DFT results

- L-Mg2NF: HSE06 calculated band gap 3.60 eV